Calculations on the (010) monoclinic NaMn3O6 surface (space group C2/m) (slab thickness = 4.2 Å) with PBEsol+SOC yield a net spin moment of 1.00 μB per atom.
With WC, we obtain for the (0001) rhombohedral MgCu2Zn4 surface (space group R-3m) (slab thickness = 12.4 Å) a density of states N(E) averaged over approximately EF ± 0.2 eV of 0.314 states/eV per atom.
Calculations on a C atom occupying a N lattice site (CN) (site 1 of 3) in monoclinic YSc3In2N6 (space group C2) (1 out of 18) with r2SCAN yield an a of 5.684 Å, a b lattice parameter of 9.904 Å, a length of lattice vector c of 5.626 Å, a mean dopant–neighbour distance over the 6 closest atoms of 2.339 Å and a volume change per atom of 0.695 %.
Calculations on rhombohedral HgZn4Te5 (space group R3m) with PET-OMAD-S (machine-learned potential) yield a frequency of the lowest Γ-point optical mode (negative values denote imaginary frequencies) of 19.83 cm-1.
With HSE06, we obtain for a two-dimensional (2D) nanosheet of trigonal SrPbZn2O2S2 (space group P3m1) (1 monolayer) (remark: doubtful) an ionisation energy of 7.59 eV.
With r²SCAN+D3(BJ), we obtain for a neutral vacancy on the Pt sublattice (VPt) (site 1 of 2) in triclinic Ta2TiPt2Se10 (space group P1) (30-atom supercell, referenced to the pure elements) a formation enthalpy of 2.48 eV.
With v2-sregTM, we obtain for tetragonal CuAsO4 (space group I41md) a calculated electronic band gap of 0.00 eV.
Calculations on Pt2Pd2Ni5 (space group C2/m) with HISS yield a density of states N(E) averaged over approximately EF ± 0.2 eV of 0.298 states/eV per atom, a spin polarization near EF of -30.78 % and a maximum local spin moment of 1.290 μB.
With PET-OMat-S (machine-learned potential), we obtain for tetragonal Ag2HgBr4 (space group I-4) a Voigt–Reuss–Hill shear modulus of 4.87 GPa, a polycrystalline Young's modulus (Hill) of 12.50 GPa, a C11 of 13.69 GPa, a C12 of 8.80 GPa, a C13 of 7.29 GPa and a C33 of 12.71 GPa.
With PBEsol+D3(BJ), we obtain for a slab cut parallel to the (100) plane of CaMgBi (around 9 Å in thickness, indices relative to the ordered structure's axes) a density of states N(E) averaged over approximately EF ± 0.2 eV of 0.342 states/eV per atom.
With HSE06, we obtain for the (001) surface of YZr4N4 (space group I4/m) (4.5 Å film) a calculated electronic band gap of 0.00 eV.
Calculations on a neutral B interstitial defect (B_i) in tetragonal LaYSbO2 (space group I4mm) (periodic cell with 25 atoms) with PBEsol yield a density of states N(E) averaged over approximately EF ± 0.4 eV of 0.114 states/eV per atom.
With LDA, we obtain for the (100) surface of PdAu3In2 (space group C2/m) (11.9 Å film) (remark: doubtful: it includes the strain energy of another functional's geometry) a γ_surf of 1.53 J m⁻².
Calculations on a two-dimensional (2D) nanosheet of monoclinic HfTaS2Se2 (space group C2/m) (4 ML) with LDA yield a density of states N(E) averaged over approximately EF ± 0.2 eV of 0.400 states/eV per atom.
Calculations on rhombohedral K4BeAs2 (space group R-3m) with HSE06 yield a calculated largest energy gap near the Fermi level of 1.567 eV and a calculated energy gap between occupied and unoccupied states of 1.567 eV.
With SevenNet-0 (machine-learned potential), we obtain for the (101) tetragonal Ti4NbGa3 surface (space group I4/mcm) (slab thickness = 9.0 Å) a γ_surf of 1.67 J m⁻².